According to DFT-PBE, In2GaAl2P5 (Cm) ((001) plane strained biaxially by -3%, remaining dimensions unchanged) has a hole eff. mass (directional harmonic avg.) of 0.269 m0, a strain-induced change in total energy of 23.23 meV atom⁻¹ and a mean in-plane stress σ∥ (positive = tensile) of -5.728 GPa.

According to WC, a 2D slab of GeSe (both in-plane lattice constants changed by +3%) has a hole eff. mass (directional harmonic avg.) of 0.390 m0.

According to DFT-PBEsol, YAs3O8 (Cm) has a hole eff. mass (directional harmonic avg.) of 2.006 m0.

At the DFT (LDA) level, Ge2Si (Imm2) (at 4 GPa) shows a hole eff. mass (directional harmonic avg.) of 0.149 m0.

According to DFT (LDA), Pb3Ti2SnO9 (P4mm) has a hole eff. mass (directional harmonic avg.) of 0.581 m0.

According to GLLB-SC, wurtzite GaP (P6_3mc) (ε_biax = +1.6% in the (10-10) plane) has a hole eff. mass (directional harmonic avg.) of 0.269 m0. Experiment gives unstrained GaP (F-43m) a hole mass of 0.5 m_e (mean value).

At the vdW-DF2 level, Al2ScN3 (P3m1) shows a hole eff. mass (directional harmonic avg.) of 2.001 m0.

At the LAK level, quartz-type GeO2 (ε_biax = +2% in the (0001) plane) (remark: doubtful) shows a hole eff. mass (directional harmonic avg.) of 4.273 m0.

At the DFT-PBEsol level, a 2D slab of Cu2WS4 shows a hole eff. mass (directional harmonic avg.) of 0.546 m0.

According to DFT-PBE, Rb3Cl2Br (P-6m2) (remark: doubtful) has a hole eff. mass (directional harmonic avg.) of 2.721 m0.

According to DFT-PBE, HfZr3O8 (Amm2) (+1.5% uniaxial strain along [010]) (remark: doubtful) has a hole eff. mass (directional harmonic avg.) of 1.314 m0.

According to DFT-PBE, CTiO4 (Pmn2_1) (remark: doubtful) has a hole eff. mass (directional harmonic avg.) of 1.080 m0.